Calculated properties

C4 Mo3 Ta3 (P4mm), neutral vacant Ta site (site 1 of 3), 40-atom supercell, elemental reference states by r²SCAN+SOC (remark: doubtful: it includes the strain energy of another functional's geometry) => E_f 4.35 eV
Ga1 In4 Sc5 (P4/mmm), neutral Sc-on-Ga antisite defect, 40-atom supercell, elemental reference states by PBEsol => E_f 1.51 eV
Ba3 Cu4 P4 (P-3m1), neutral P self-interstitial, 33-atom supercell, elemental reference states by PBEsol => E_f 0.02 eV
Au4 Cu1 (C2/m), neutral vacant Cu site, 30-atom host supercell, Au-rich regime by r2SCAN => E_f 0.45 eV
As1 Ga4 N3 (Pm), neutral vacant N site (site 3 of 3), 32-atom supercell, elemental reference states by vdW-DF3-opt1 (remark: doubtful: it includes the strain energy of another functional's geometry) => E_f 1.79 eV
As1 Ga2 In2 Sb3 (Pm), neutral Sb-on-Ga antisite defect (next to 4 Sb), 32-atom supercell, elemental reference states by PBEsol => E_f 1.60 eV
Sr2Pt3AuGe4 (P-4m2), neutral Pt vacancy (4-fold site), 30-atom cell, from the pure elements by r²SCAN+SOC (remark: doubtful: it includes the strain energy of another functional's geometry) => E_f 0.97 eV
HfMn4Al (F-43m), neutral Al vacancy, 24-atom cell, from the pure elements by mBEEF (remark: doubtful: it includes the strain energy of another functional's geometry) => E_f 4.45 eV
Cd2 Hg5 Te7 (I-4m2), neutral vacant Cd site, 28-atom supercell, elemental reference states by TM (remark: doubtful: it includes the strain energy of another functional's geometry) => E_f 2.28 eV
In3 S2 Se2 (R3m), neutral In self-interstitial, 28-atom supercell, elemental reference states by PBEsol => E_f -0.54 eV
In5 Pt1 Zr1 (P4/mmm), neutral C interstitial defect, 28-atom supercell, elemental reference states by PET-OMat-S (machine-learned potential) => E_f 2.76 eV
Al1 Co1 Si1 (P2₁/m), neutral vacant Si site, 36-atom supercell, elemental reference states by r²SCAN+rVV10 (remark: doubtful: it includes the strain energy of another functional's geometry) => E_f 2.45 eV
Cu1 F6 Ni1 Sr1 (C2), neutral Cu self-interstitial, 27-atom supercell, elemental reference states by r²SCAN+rVV10 => E_f 1.69 eV
Ta4Nb3W (P4/mmm), neutral Nb-on-Ta antisite (14-fold site), 32-atom cell, from the pure elements by r2SCAN => E_f 0.04 eV
Ag1 O8 Pd6 Y1 (Pm-3), neutral vacant Pd site, 32-atom supercell, elemental reference states by MACE-MPA-0+D3(BJ) (machine-learned potential) => E_f 1.46 eV
Pd2 Pt5 Zn1 (C2/m), neutral vacant Pt site (next to 4 Pd, 6 Pt and 2 Zn), 32-atom supercell, elemental reference states by PBEsol => E_f 1.69 eV
Fe4 Nb5 Si4 (I4/m), neutral Nb-on-Fe antisite defect, 26-atom supercell, elemental reference states by HSE06 (remark: doubtful: it includes the strain energy of another functional's geometry) => E_f -0.99 eV
Ag9 Bi1 In2 (P4/mmm), neutral vacant Ag site (site 1 of 4), 24-atom supercell, elemental reference states by r²SCAN+D4 => E_f 0.55 eV
Al7 Hf3 Pd2 (C2/m), neutral vacant Hf site (20-fold site), 36-atom supercell, elemental reference states by PBEsol (remark: doubtful: it relaxed to a cell whose proportions differ from the given one's by over 8%) => E_f 3.51 eV
Al4 As4 In1 Sb1 (R3m), neutral As-on-Sb antisite defect, 40-atom supercell, elemental reference states by PBEsol => E_f -0.75 eV
Ag1 Pd8 Zn2 (C2/m), neutral vacant Pd site (site 2 of 4), 33-atom supercell, elemental reference states by PBEsol => E_f 1.31 eV
Al4 Ir1 Ni1 Ru4 (P4mm), neutral Ni-on-Ir antisite defect, 40-atom supercell, elemental reference states by r2SCAN => E_f 0.18 eV
BaSr15 (P4/mmm), neutral Sr vacancy (site 1 of 7), 32-atom cell, Sr-rich by r2SCAN => E_f 1.17 eV
Al1 Cu2 Pt1 (P4/mmm), neutral vacant Al site, 32-atom supercell, elemental reference states by r2SCAN => E_f 1.75 eV